Calculated properties

At the r2SCAN+rVV10 with HSE06 band edges level, F-43m CdSe(110) on P-43m Cu3TaS4(110) shows a valence offset (film less substrate) of -0.232 eV and a conduction offset (film less substrate) of -1.69 eV.
According to r2SCAN+rVV10 with HSE06 band edges, trigonal La2O2S (0001) on hexagonal Sc2O2S (0001) has a valence offset (film less substrate) of -0.780 eV and a conduction offset (film less substrate) of 0.0604 eV.